DFT results

The etch step (*Si)2(*SiH)SiH + HF(g) + HF(g) → (*Si)2(*SiH)SiF + HF(g) + H2(g) (HF replacing H, with a second HF as the proton's relay) on Si(100)-(2×1) passivated with one H per dimer atom (two per dimer) (1.18 nm² cell) was studied in ωB97M-V//r2SCAN+rVV10 with a CCSD(T) cluster correction (remark: r2SCAN+rVV10 missed its lab check on barriers), where its activation barrier (from the adsorbed state) equals 1.62 eV, its transition-state energy (relative to the separated reactants) equals 1.17 eV and its reverse barrier (from the adsorbed products) equals 2.50 eV.